Computed values

BaSnSiSe4 [P2_1/m, No. 11] | r2SCAN+rVV10 | calculated min. direct gap (incl. SOC) 2.25 eV
CaZn3Sn4O12 [Im-3, No. 204] | DFT-HSE06 | calculated band gap 3.14 eV
CsCe2(PO4)3 [R-3c, No. 167] | DFT-r2SCAN | Vzz(Cs) -9.74 ×10²¹ V/m² | η of the EFG at Cs 0.00 | size of the Cs NMR quadrupolar coupling CQ 0.808 MHz | highest NQR transition frequency for Cs 0.173 MHz | Vzz(Ce) -7.97 ×10²¹ V/m² | η of the EFG at Ce 0.00
Rb6TiF12 [R-3, No. 148] | DFT-r2SCAN | calculated band gap 0.00 eV
GaRhS3 [Pnma] | DFT-r2SCAN | Vzz(Ga) 2.07 ×10²¹ V/m² | η of the EFG at Ga 0.75 | size of the Ga NMR quadrupolar coupling CQ 8.58 MHz | highest NQR transition frequency for Ga 4.68 MHz | Vzz(Rh) 2.55 ×10²¹ V/m² | η of the EFG at Rh 0.13
V4MoSb4 [I4/m, No. 87] | DFT-r2SCAN | V-3d N(EF) per eV per V atom 1.57 | Mo-4d N(EF) per eV per Mo atom 0.42 | Sb-5s N(EF) per eV per Sb atom 0.023 | Sb-5p N(EF) per eV per Sb atom 0.19
Cu4Au2Zn [I4/mmm, No. 139] | DFT-r2SCAN | atomic volume 14.6 Å3/atom
NaGdP2S6 [P-1, No. 2] | DFT-r2SCAN | per-atom electron population of the occupied Gd(5d) states 1.7 | per-atom electron population of the occupied Gd(4f) states 7.1 | VBM-referenced center of mass of the occupied Gd 4f partial DOS -4.48 eV | per-atom electron population of the occupied P(3p) states 2.9 | per-atom electron population of the occupied S(3p) states 4.6 | VBM-referenced center of mass of the occupied S 3p partial DOS -2.18 eV